According to PBEsol, rhombohedral MgSeTe3Zn3 (R3m) (keeping the MgCd3SeTe3 lattice) has a bulk modulus of 22 GPa.